Computed values

PBEsol run on InGaSSe, ultrathin sheet (remark: doubtful) finished: EA = 4.44 eV
PBE run on Ca₂SnTiO₆ [P4/mmm] finished: mass density = 4.513 g/cm^3, average distance from each atom to its closest neighbor = 2.116 angstrom, lattice constant a = 3.986 angstrom, lattice parameter c = 7.936 angstrom, Ca-site bond length averaged over the 12 nearest neighbours = 2.815 angstrom
PBE run on Y₃Sc₂InN₆ [P3m1], +0.5% biaxial strain in the (0001) plane finished: relative change in the (0001) interplanar spacing = -0.247 %
SevenNet-l3i5 (machine-learned potential) run on AgInSn [P3m1] (remark: doubtful: it relaxed to a cell whose proportions differ from the given one's by over 8%) finished: formation energy from the elements = 0.02 eV atom⁻¹
PBE run on ordered Ge₀.₅Si₀.₅O₂ [C222₁], +3.6% shear strain between [010] and [100] finished: average distance from each atom to its closest neighbor = 1.666 angstrom
PBEsol run on TiVO4 [I-4m2], -1.2% biaxial strain in the (110) plane finished: lattice constant a = 3.744 angstrom, lattice parameter c = 9.250 angstrom, mass density = 4.170 g/cm^3, average distance from each atom to its closest neighbor = 1.906 angstrom, minimum first-shell distance around V = 1.899 angstrom, maximum distance from V to its first-shell neighbors = 1.918 angstrom
PBEsol run on Na₂CaZrO₄ [P1] finished: energy relative to the C2/m ordering = 8.767 meV atom⁻¹
EAM (force field) run on Mg₃PdCu₈ [P-4m2], +2.25% shear strain between [100] and [001] finished: strain-induced change in total energy = 1.054 meV atom⁻¹, stress in shear = 1.021 GPa